Simulation summary

Within LDA, SnSi₅C₆ in Pmm2, orthorhombic is found to have a me* of 0.29 m_0. NaLi₂VS₂Se₂ in Cmm2, orthorhombic was studied in r2SCAN+D3(BJ)-ATM, where its me* equals 2.00 m_0. Within MACE-MPA-0 (machine-learned potential), BeZn₃SeTe₃ in Amm2, orthorhombic is found to have an atomic volume of 26.4 Å³/atom. Ba₂YTaO₆ in C2/m, monoclinic was studied in PBEsol, where its atomic volume equals 14.8 Å³/atom. Within PET-MAD-S 1.6 (machine-learned potential), In₂Al₄AsP₃Sb₂ in C2, monoclinic is found to have a Voigt–Reuss–Hill shear modulus of 31.44 GPa, a Young's modulus (Voigt–Reuss–Hill average) of 80.80 GPa, a frequency of the highest optical mode at Γ in the computed cell of 394.8 cm^-1, a ΔE_mix vs. Imm2 InAl₂P₂Sb and Imm2 InAl₂As₂Sb of 0.285 meV/atom, a VRH Poisson's ratio of 0.285 and a hardness (Vickers, empirical estimate) of 4.747 GPa. MgPb₄Se₅ in Immm, orthorhombic was studied in r2SCAN, where its bulk modulus equals 52 GPa. Within r2SCAN, FeSn₂ in Fmmm, orthorhombic is found to have a magnetic moment of 0.00 Bohr magnetons per atom. Within r2SCANh, Rb₃GaP₂O₈ in C2/m, monoclinic is found to have a calculated minimum direct energy gap of 6.236 eV. Within PBEsol, YPtP2 in I-4m2 is found to have an intrinsic resistivity at 300 K of 26.4 μΩ cm. CsRbI₂ in P4/mmm, tetragonal was studied in HSE06, where its calculated minimum direct energy gap equals 4.765 eV. Ge₇SSe₅Te in R3m, rhombohedral was studied in PBEsol, where its directionally averaged hole effective mass (harmonic mean) equals 0.252 m_0, its Voigt–Reuss–Hill shear modulus equals 32.81 GPa, its Young's modulus (Voigt–Reuss–Hill average) equals 80.38 GPa, its C11 equals 117.2 GPa and its C12 equals 25.70 GPa. Within LDA, RbNaH₂I₄ in I222, orthorhombic is found to have an atomic volume of 31.6 Å³/atom. PbCd2ZnSe4 in Pm was studied in HSE06, where its minimum optical phonon frequency ω_min at the Γ point (imaginary modes negative) equals 22.53 cm^-1. BaCuZnAl in R3m was studied in HSE06, where its minimum optical phonon frequency ω_min at the Γ point (imaginary modes negative) equals 59.11 cm^-1. AgAsSe in Pnma, orthorhombic was studied in SOGGA, where its atomic volume equals 24.5 Å³/atom. V₂MoTe₆ in C2/m, monoclinic was studied in HISS, where its calculated E_gap equals 0.00 eV.